Calculated properties

Compound  Symmetry  System  Theory  Remark  Electron affinity [eV]  experiment
orthorhombic WMoO6  Pmc2_1, no. 26  ultrathin sheet, 2-layer stack  r2SCAN  doubtful  8.14  -
Ruddlesden-Popper barium orthostannate  I4/mmm, no. 139  (0 0 1) facet, 19.8 Å thick film  revTPSS  -  0.90  -
Hg2ZnTe3  Imm2  (010) surface, 13.8 Å film  PBEsol  -  4.41  -
CdZn2Se3  P3m1  (11-20) surface, 6.1 Å film  LDA  -  4.13  -
monoclinic GeSiO4  C2, no. 5  (0 0 1) facet, 12.7 Å thick film  r2SCAN  -  4.70  -
Sb3GaSe2S2Te2  -  ultrathin sheet  LDA  doubtful  4.93  -
2H-silicon carbide  -  (10-10) facet, 8.0 Å thick hydrogen-passivated film  PBE  -  1.99  -
monoclinic InGa2Al2As5  Cm, no. 8  (0 1 0) facet, 6.2 Å thick film  PBE  -  4.73  -
rhombohedral InAlCTe  R3m, no. 160  (11-20) facet, 5.8 Å thick film  LDA  -  4.41  -
monoclinic MoSeTe  Cm, no. 8  ultrathin sheet, number of layers: 1  r2SCAN  doubtful  3.57  -
orthorhombic In5NP3As  Imm2, no. 44  (0 1 0) facet, 6.1 Å thick film  HSE06  -  4.46  -
orthorhombic Zn3SSe2  Cmc2_1, no. 36  (1 0 0) facet, 11.7 Å thick film  PBEsol  -  3.79  -
orthorhombic SnSeS  Imma, no. 74  (1 1 0) facet, 10.8 Å thick film  r2SCAN  -  5.20  -
potassium iodide  -  (001) thin film, approximately 11 Å thick, with Cs on the outermost K sites  PBEsol  -  1.19  -
tetragonal Cu4TiS4  I-42m, no. 121  (0 0 1) facet, 5.3 Å thick film  PBE  -  4.29  -
cubic cadmium telluride  F-43m, no. 216  (1 1 0) facet, 11.4 Å thick film  PBEsol  -  3.86  CdTe (F-43m): electron affinity = 4.5 eV (300 K)
orthorhombic Pb3Se2Te  Immm, no. 71  (0 0 1) facet, 19.8 Å thick film  PBEsol  -  4.25  -
SbBr3  R-3  sheet, 1 layer  PBE0@PBE  -  3.25  -
4H-lead diiodide  P6_3mc, no. 186  ultrathin sheet, 3-layer stack  PBE0@PBE  -  3.33  -
rhombohedral SiC3  R3m, no. 160  (11-20) facet, 4.2 Å thick film  PBE+rVV10L  -  4.19  -
rhombohedral bismuth triselenide  -  ultrathin sheet, number of layers: 1  PBE+D3(BJ)  -  5.00  -
PbSn3O4  Pmm2  sheet, 2 layers  LDA  doubtful  4.23  -
rhombohedral InGaSe2  R3m, no. 160  ultrathin sheet, 3-layer stack  HSE06@PBE  doubtful  4.17  -
trigonal MgCdZn2S4  P3m1, no. 156  (11-20) facet, 7.8 Å thick film  PBE  -  3.44  -
CdZnS2  -  (11-20) thin film, ~8 Å thick, indexed on the ordered crystal's axes, outermost S replaced by O  PBE  -  4.04  -
ZrSiC2  R3m  (11-20) surface, 6.6 Å film  PBE+rVV10L  -  2.94  -
tetragonal BiYO2Te  I4mm, no. 107  (1 0 0) facet, 7.8 Å thick film  rev-vdW-DF2  -  2.83  -
rocksalt silver(I) chloride  Fm-3m, no. 225  (0 0 1) facet, 16.3 Å thick film  TPSS  -  4.31  AgCl (Fm-3m): electron affinity = 3 eV
rhombohedral GaAlO3  R3c, no. 161  (11-20) facet, 9.8 Å thick film  HSE06@PBE  -  4.43  -
rhombohedral LiVOS  R3m, no. 160  (11-20) facet, 7.4 Å thick film  PBEsol  doubtful: the cells may differ in a second way, such as a distortion that only some of them made, so their differences needn't come from the stated change  3.81  -
hexagonal Ga3PAs2  P6_3mc, no. 186  (10-10) facet, 3.4 Å thick film  HSE06@PBE  -  3.09  -
AgP2BiSe6  -  neutral antisite phosphorus on the selenium sublattice (PSe) (3-fold site) in a sheet, supercell size: 30 atoms  HSE06  doubtful  5.57  -